DFT results

* clean copper (111) surface, reaction Ru(EtCp)2 → C14H17Ru* + H* (by C-H scission; Ru(EtCp)2 = bis(ethylcyclopentadienyl)ruthenium) at a full inhibitor layer of butanoic acid (bound by nPrCOOH → C4H7O2* + ½ H2; 6.1 per nm²), 1.48 nm² cell, gas at 10 Pa: transition-state theory on r2SCAN+rVV10 (remark: not checked against measurements; a surface atom is drawn up, over an unknown barrier; from a constrained structure, not a true saddle; with estimated vibrations) Arrhenius activation energy referenced to the adsorbed state at 250 °C 4.14 eV, log10 of the forward prefactor in s⁻¹ at 250 °C, with the adsorbed state as the initial state 13.9, log10 of the forward rate constant from the adsorbed state (s⁻¹) at 250 °C -26.0, log10 of the reaction probability per surface collision at 250 °C -40.3
* clean ruthenium (0001) surface, reaction Ru(tmm)(CO)3 → Ru(tmm)(CO)2* + CO* (Ru(tmm)(CO)3 = tricarbonyl(trimethylenemethane)ruthenium) at a full inhibitor layer of benzenethiol (bound by PhSH → C6H5S* + ½ H2; 1.9 per nm²), less one molecule per cell,, 1.57 nm² cell: r2SCAN+rVV10 (remark: not checked against measurements; the inhibitors move aside, over an unknown barrier) final-state energy with products adsorbed, relative to reactants at infinite separation -3.83 eV
* a-HfO2 with an OH site density of 6.7 sites/nm², reaction O-H* + HfCpCl3 → O-HfCl3* + CpH (HfCpCl3 = trichloro(cyclopentadienyl)hafnium) at a full inhibitor layer of acetylacetone (enol) (bound by Hacac + OH* → C5H7O2* + H2O; 3.3 per nm²), 1.19 nm² cell: ωB97M-V//r2SCAN+rVV10 (remark: not checked against measurements; a surface atom is drawn up, over an unknown barrier; one patch of a glass that a learned potential made) final-state energy with products adsorbed, relative to reactants at infinite separation 0.46 eV, ΔE, separated reactants → separated products 0.95 eV
* bare TiN(100), reaction RuCpEt(CO)2 → Ru(C5H5)(CO)2* + Et* (RuCpEt(CO)2 = dicarbonyl(cyclopentadienyl)(ethyl)ruthenium) at a full inhibitor layer of aniline (bound by aniline → C6H6N* + ½ H2; 4.5 per nm²), 1.78 nm² cell, gas at 10 Pa: transition-state theory on rev-vdW-DF2//r2SCAN+rVV10 (remark: not checked against measurements; from a constrained structure, not a true saddle; the inhibitors move aside, over an unknown barrier; with estimated vibrations) log10 of the forward rate constant from the adsorbed state (s⁻¹) at 250 °C -30.4
* clean molybdenum (110) surface, reaction [C6H13S]* + MoO2Cl2 → Cl* + [C6H13S]MoO2Cl* at a full inhibitor layer of hexanethiol (bound by HexSH → C6H13S* + ½ H2; 5.9 per nm²), less one molecule per cell,, 1.54 nm² cell, gas at 10 Pa: transition-state theory on optB88-vdW//r2SCAN+rVV10 (remark: not checked against measurements; from a constrained structure, not a true saddle; other bonds change too; the adsorbed precursor is ionized, so this holds only at about one per cell; the reference layer relaxed to a lower form; the top may be a constrained point on the way into the layer; with estimated vibrations) log10 of the site-normalised net rate (s⁻¹) at 250 °C, parallel reactions not considered -3.7, log10 of the site-normalised net rate (s⁻¹) at 400 °C, parallel reactions not considered -2.9, log10 of the site-normalised net rate (s⁻¹) at 550 °C, parallel reactions not considered -2.4
* clean platinum (111) surface, reaction MoO2Cl2 → MoO2Cl* + Cl* at a full inhibitor layer of trimethoxy(propyl)silane (bound by Si(nPr)(OMe)3 → SiC6H15O3* + ½ H2; 1.8 per nm²), 1.67 nm² cell, gas at 10 Pa: transition-state theory on optB88-vdW//r2SCAN+rVV10 (remark: not checked against measurements; from a constrained structure, not a true saddle; the top may be a constrained point on the way into the layer; with estimated vibrations) Arrhenius activation energy referenced to the adsorbed state at 400 °C 0.19 eV
* amorphous SiO2 with 4.1 OH per nm², Mo(CO)6 adsorbed on a full inhibitor layer of (dimethylamino)dimethyl(octyl)silane (bound by SiMe2(nOct)(NMe2) + H* → SiC10H23* + C2H7N; 2.8 per nm²), 1.45 nm² cell: rev-vdW-DF2//r2SCAN+rVV10 (remark: not checked against measurements; one patch of a glass that a learned potential made; the slab has a lower form) adsorption energy for molecular (undissociated) adsorption, negative if favorable -0.66 eV
* clean distorted cubic-phase TaN(100), reaction Ta(NMe2)5 → Ta(NMe2)4* + NMe2* (Ta(NMe2)5 = pentakis(dimethylamido)tantalum), 1.54 nm² cell, gas at 10 Pa: transition-state theory on rev-vdW-DF2//r2SCAN+rVV10 (remark: this method missed its lab check on sticking probabilities; a higher saddle may lie on the way; a structure isn't fully relaxed; its electronic state is in doubt; the ideal slab's distortion is peculiar to this cell; the saddle covers only part of the step; the saddle may be that of another motion) lg(k_rev/s⁻¹), T = 250 °C -9.7, log10 of the reaction probability per surface collision at 250 °C 0.0
* Si0.5Ge0.5(100), with OH on each dimer's Si and H on its Ge, on alternate sides of the row, reaction MoO2Cl2 → MoOCl2(H)* + O* (in which the surface's Si-Ge bond parts, with what it took from the surface in brackets, with further changes of bonds), 1.22 nm² cell: r2SCAN+rVV10 (remark: this method missed its lab check on barriers; one random arrangement of the alloy) TS energy relative to separated reactants 0.03 eV
* clean tungsten (110) surface, MoO2Br2 adsorbed on a full inhibitor layer of butanethiol (bound by BuSH → C4H9S* + ½ H2; 6.1 per nm²), less one molecule per cell,, 1.48 nm² cell: r2SCAN+rVV10 (remark: it binds more strongly between the inhibitors; the adsorbed precursor is ionized, so this holds only at about one per cell; the reference layer relaxed to a lower form) nearest-neighbour distance from the molecule's Mo to inhibitor H 2.87 Å, h(Mo) of the precursor above the uppermost heavy atom of the unperturbed layer 0.8 Å, Bader charge of the adsorbate -0.58 e
* native cobalt oxide, modelled as wurtzite CoO(0001) with 5.7 bridging OH/nm², MoO2Cl2 adsorbed on a full inhibitor layer of 3-hexyne (bound by hexyne + H* → C6H11*; 2.8 per nm²), 1.40 nm² cell, gas at 10 Pa: transition-state theory on optB88-vdW//r2SCAN+rVV10 (remark: not checked against measurements; this method nearly closes the oxide's gap; with estimated vibrations) log10(equilibrium coverage) of the molecularly adsorbed species at 400 °C, as a fraction of sites and with reactions neglected -8.5
* amorphous Si3N4 with 4.3 NH2 and 4.3 NH per nm², tetrakis(dimethylamido)hafnium adsorbed on a full inhibitor layer of phenol (bound by phenol → C6H5O* + H*; 1.7 per nm²), less one molecule per cell,, 1.16 nm² cell, gas at 10 Pa: transition-state theory on HSE06-D3(BJ)//r2SCAN+rVV10 (remark: not checked against measurements; one patch of a glass that a learned potential made; the slab has a lower form; with estimated vibrations) log10(equilibrium coverage) of the molecularly adsorbed species at 250 °C, as a fraction of sites and with reactions neglected -7.1
* bare Ir(111), HfCl4 adsorbed on a full inhibitor layer of aniline (bound by aniline → aniline*; 1.3 per nm²), 1.59 nm² cell, gas at 10 Pa: transition-state theory on optB88-vdW//r2SCAN+rVV10 (remark: not checked against measurements; with estimated vibrations) log10(equilibrium coverage) of the molecularly adsorbed species at 250 °C, as a fraction of sites and with reactions neglected 0.0
* hydroxylated rutile SnO2(110) surface, terminal OH density 4.7 nm⁻² and bridging OH density 4.7 nm⁻², reaction Ru(dmbd)(CO)3 → Ru(dmbd)(CO)2* + CO (Ru(dmbd)(CO)3 = tricarbonyl(2,3-dimethylbutadiene)ruthenium), 1.29 nm² cell, gas at 10 Pa: transition-state theory on rev-vdW-DF2//r2SCAN+rVV10 (remark: this method missed its lab check on sticking probabilities; sensitive to the slab's thickness) log10 of the site-normalised net rate (s⁻¹) at 150 °C, parallel reactions not considered -10.8, log10 of the site-normalised net rate (s⁻¹) at 250 °C, parallel reactions not considered -8.7, log10 of the site-normalised net rate (s⁻¹) at 350 °C, parallel reactions not considered -7.4, log10 of the site-normalised net rate (s⁻¹) at 450 °C, parallel reactions not considered -6.4
* a-Al2O3 with an OH site density of 7.2 sites/nm², reaction O-H* + AsH3 → O-AsH2* + H2 (with that O pulled off the surface in the product's settled form, so that the unit has no bond to the surface), 1.11 nm² cell, gas at 10 Pa: transition-state theory on ωB97M-V//r2SCAN+rVV10 (remark: r2SCAN+rVV10 missed its lab check on sticking probabilities; a lower path may exist; a product has no bond to the surface, and might desorb; includes a surface proton's move; one patch of a glass that a learned potential made; the slab has a lower form) lg(k_rev/s⁻¹), T = 250 °C -3.0